Computed values

Task: estimate the TASK result for Sn_{Pt}⁰ (site 1 of 2) in a sheet of SnPt3S8 (supercell size: 36 atoms).
Answer: ionization potential 6.6 eV

Task: estimate the r²SCAN+rVV10 result for V_{La}⁰ in CaLa2CoBi [P4/mmm] (supercell size: 30 atoms).
Answer: density of states N(E) averaged over approximately E_F ± 0.4 eV 0.543 states/eV per atom